Simulation summary

GGA-PBEsol gives orthorhombic OsSnSe (Pmn2_1, no. 31) a frequency of the lowest Γ-point optical mode (negative values denote imaginary frequencies) of 83.70 1/cm.